First-principles data

Heusler YAu2In (Fm-3m) was studied in DFT-PBEsol, where its mean density of states in a window of roughly ±0.2 eV centred on E<sub>F</sub> equals 0.412 states/eV per atom, its mean carrier speed at the Fermi energy equals 8.357 10⁵ m/s, its arithmetic mean of the Voigt and Reuss shear moduli equals 26.56 GPa, its Hill Young's modulus E<sub>H</sub> equals 73.56 GPa, its elastic stiffness constant C<sub>11</sub> equals 126.1 GPa and its elastic stiffness constant C<sub>12</sub> equals 96.82 GPa. Within DFT (LDA), hcp elemental cadmium is found to have a mean density of states in a window of roughly ±0.2 eV centred on E<sub>F</sub> of 0.270 states/eV per atom. Within DFT (LDA), CsCl-type rhodium aluminide (uniaxially strained by -1.5% along [111]) is found to have a mean density of states in a window of roughly ±0.2 eV centred on E<sub>F</sub> of 0.248 states/eV per atom, a mean carrier speed at the Fermi energy of 5.439 10⁵ m/s, a directionally averaged bare plasma frequency of 4.993 eV, an ab-plane unscreened plasma frequency of 4.996 eV, a ħω_p,c of 4.987 eV and a ρ<sub>0λ</sub> averaged over transport directions of 16.79 10⁻¹⁶ Ω m². Within DFT-PBE, AlB2-type yttrium diboride is found to have a mean density of states in a window of roughly ±0.2 eV centred on E<sub>F</sub> of 0.327 states/eV per atom and a mean carrier speed at the Fermi energy of 6.011 10⁵ m/s. Ta3TiC4 (Pm-3m) was studied in DFT-PBEsol (remark: doubtful), where its mean density of states in a window of roughly ±0.2 eV centred on E<sub>F</sub> equals 0.286 states/eV per atom. Within DFT (LDA), SnGe (F-43m) (+1.6% biaxial strain in the (001) plane) is found to have a mean density of states in a window of roughly ±0.2 eV centred on E<sub>F</sub> of 0.072 states/eV per atom. Within DFT-PBEsol, fluorite-type AuGa<sub>2</sub> is found to have a mean density of states in a window of roughly ±0.2 eV centred on E<sub>F</sub> of 0.308 states/eV per atom, a mean carrier speed at the Fermi energy of 11.17 10⁵ m/s, a directionally averaged bare plasma frequency of 7.623 eV and a ρ<sub>0λ</sub> averaged over transport directions of 10.25 10⁻¹⁶ Ω m². Within DFT (LDA), rutile-type osmium(IV) oxide is found to have a mean density of states in a window of roughly ±0.2 eV centred on E<sub>F</sub> of 0.457 states/eV per atom. Within DFT-PBEsol, Al3N2As (I-4m2) is found to have a mean density of states in a window of roughly ±0.2 eV centred on E<sub>F</sub> of 0.142 states/eV per atom. Within WC, β′-AgCd (P = 6 GPa) is found to have a mean density of states in a window of roughly ±0.2 eV centred on E<sub>F</sub> of 0.240 states/eV per atom and a mean carrier speed at the Fermi energy of 14.80 10⁵ m/s. Al<sub>2</sub>CaSi<sub>2</sub> (P-3m1) (at the lattice parameters of SrAl<sub>2</sub>Si<sub>2</sub>) was studied in DFT-r2SCAN, where its mean density of states in a window of roughly ±0.2 eV centred on E<sub>F</sub> equals 0.070 states/eV per atom. B2 MgLa (Pm-3m) was studied in WC, where its mean density of states in a window of roughly ±0.2 eV centred on E<sub>F</sub> equals 0.986 states/eV per atom, its mean carrier speed at the Fermi energy equals 3.738 10⁵ m/s, its directionally averaged bare plasma frequency equals 3.822 eV and its ρ<sub>0λ</sub> averaged over transport directions equals 14.45 10⁻¹⁶ Ω m². C54 TiSi2 (Fddd) (+1% biaxial strain in the (001) plane) was studied in PW91, where its mean density of states in a window of roughly ±0.2 eV centred on E<sub>F</sub> equals 0.364 states/eV per atom. Within DFT-r2SCAN, RuAl (P63/mmc) is found to have a mean density of states in a window of roughly ±0.2 eV centred on E<sub>F</sub> of 0.600 states/eV per atom and a mean carrier speed at the Fermi energy of 5.036 10⁵ m/s. Within DFT (LDA), Pd<sub>2</sub>SnTi (Fm-3m) (at the lattice parameters of TiNi<sub>2</sub>Sn) is found to have a mean density of states in a window of roughly ±0.2 eV centred on E<sub>F</sub> of 0.582 states/eV per atom and a mean carrier speed at the Fermi energy of 3.564 10⁵ m/s. BGaP<sub>3</sub>Sb (P3m1) (at the lattice parameters of GaAlBP<sub>3</sub>) was studied in DFT-PBEsol, where its mean density of states in a window of roughly ±0.2 eV centred on E<sub>F</sub> equals 0.506 states/eV per atom.